DFT results

crystal	space group	case	method	remark	result	measured
Bi2TaSbO8	Cm	+1.5% biaxial strain in the (010) plane, other dimensions held	DFT (PBEsol)	-	hole mass (harmonic mean over directions) 1.433 m_e; energy relative to the unstrained cell 1.883 meV/atom; mean in-plane stress, positive in tension 1.757 GPa	-
rubidium copper sulfide (RbCu4S3)	P4/mmm, tetragonal	+1.8% shear strain between [110] and [001]	PBE+D3	-	calculated band gap 0.00 eV	-
Zr-Nb compound Zr7Nb2	P-6m2, hexagonal	on the lattice of Ti7Nb2	DFT (PBE)	-	density of states within about 0.2 eV of the Fermi level 1.068 states/eV per atom	-
TeMoO6	Pmm2, orthorhombic	-	DFT (PBE)	-	lattice constant a 3.808 Å; lattice constant b 7.605 Å; lattice constant c 3.888 Å; density 4.713 g/cm³; mean distance to the nearest neighbour 1.865 Å	-
KCaHfNbO6	F-43m	-	DFT (PBEsol)	-	mean electron mass 0.48 electron masses	-
LiAg2SbI6	P4/m, tetragonal	-	HSE06 hybrid DFT	-	calculated smallest direct gap 0.417 eV	-
ordered InP0.5Sb0.5	P3m1, trigonal	-	PET-OMAD-S (machine-learned potential)	without LO-TO splitting	top optical phonon 306 cm⁻¹	-
α-NaAlO2	-	-1.2% biaxial strain in the (0001) plane	DFT (PBE)	-	energy relative to the unstrained cell 3.760 meV/atom; mean in-plane stress, positive in tension -4.922 GPa	-
potassium europium antimonide (K2EuSb5)	Cmc21, orthorhombic	-	PBE+U	-	energy of formation -0.42 eV per atom	-
ScGaN2	P4/mmm	-	PET-OMat-S (machine-learned potential)	-	energy of formation -0.93 eV per atom	-
Be-Hf compound Be12Hf	I4/mmm, tetragonal	-	LAK	-	density of states within about 0.4 eV of the Fermi level 0.178 states/eV per atom	-
niobium cobalt nickel silicide (NbCoNiSi2)	I-4m2, tetragonal	-	DFT (PBEsol)	-	density 7.054 g/cm³; mean distance to the nearest neighbour 2.330 Å; lattice constant a 3.557 Å; lattice constant c 9.923 Å; mean distance from the Nb site to its 16 nearest neighbours 2.909 Å	-
spinel HgCr2S4	-	-	DFT (PBE)	-	energy of formation -0.60 eV per atom	-
Ga2PSb	Ima2	-	r2SCAN meta-GGA	-	energy of formation -0.30 eV per atom	-
barium manganese oxide (Ba3Mn2O8)	R-3m, rhombohedral	-	SCAN	-	net moment 0.31 μB per atom	-
Ta2NbVO10	Pm	-	TPSS	-	hole mass (harmonic mean over directions) 2.499 m_e	-
TiSi3C4	P3m1, trigonal	at 3 GPa	MACE-MPA-0 (machine-learned potential)	-	volume 11.1 Å³ per atom	-
2H-GeC	-	-	AM05	doubtful: it includes the strain energy of another functional's geometry	energy of formation 0.37 eV per atom	-
Pd-Au-Sn compound PdAuSn8	C222, orthorhombic	-	PET-MAD-S 1.6 (machine-learned potential)	-	lowest optical phonon at the zone centre (negative if imaginary) 41.84 cm⁻¹	-
NbSe2Br2	C2/m, monoclinic	+1.2% biaxial strain in the (001) plane	PBE+D3(BJ)	doubtful	mean electron mass 0.56 electron masses	-
niobium tungsten titanium oxide (NbWTi2O8)	Imm2, orthorhombic	-	DFT (PBE)	-	longest distance from Ti to its first shell of neighbours 2.055 Å	-
ordered AlP0.75As0.25	R3m, rhombohedral	+4.5% shear strain between [0001] and [11-20]	GFN1-xTB (tight binding)	-	energy relative to the unstrained cell 4.137 meV/atom; shear stress 1.368 GPa	-
Sc-Nb-Co-Sn compound ScNbCo2Sn2	R3m, rhombohedral	-	PET-OMat-S (machine-learned potential)	-	elastic constant C44 54.31 GPa; Poisson's ratio (Hill average) 0.342; longitudinal speed of sound in a polycrystal 4.770 km/s; transverse speed of sound in a polycrystal 2.335 km/s; elastic Debye temperature 294.6 K	-
Sc2InN3	C2/m	-1.6% biaxial strain in the (001) plane	SevenNet-0 (machine-learned potential)	-	energy relative to the unstrained cell 6.615 meV/atom; mean in-plane stress, positive in tension -5.760 GPa	-
InGaAs2	P3m1	+1.6% biaxial strain in the (0001) plane	GFN1-xTB (tight binding)	without LO-TO splitting	top optical phonon 249 cm⁻¹	-
Sc-Mg compound ScMg2	I41/amd, tetragonal	-	DFT (PBE)	-	calculated band gap 0.00 eV	-
indium gallium aluminum oxide (In2GaAlO6)	Cm, monoclinic	+1% biaxial strain in the (100) plane	DFT (PBE)	-	lattice constant a 12.52 Å; lattice constant b 3.271 Å; lattice constant c 6.090 Å; density 5.692 g/cm³; mean distance to the nearest neighbour 1.932 Å; shortest distance from Ga to its first shell of neighbours 1.932 Å	-
β-Sn3N4	P63/m, hexagonal	+1% biaxial strain in the (0001) plane	DFT (PBEsol)	-	lowest optical phonon at the zone centre (negative if imaginary) 55.99 cm⁻¹	-
CoTiF6	Fm-3m	-4.5% biaxial strain in the (001) plane	r2SCAN meta-GGA	not the ground state	volume 13.5 Å³ per atom	-
InAlB2As4	R3m, rhombohedral	-	vdW-DF-cx	-	calculated band gap 0.00 eV	-
ordered Hf0.5Zr0.5S2	P2/m, monoclinic	-1% biaxial strain in the (100) plane	PBE+D3(BJ)	doubtful	mean electron mass 0.50 electron masses	-
SiTi	I-4m2, tetragonal	-	DFT (PBE)	-	energy of formation -0.29 eV per atom	SiTi (orthorhombic, Pnma): formation enthalpy = -39.2 kcal/mol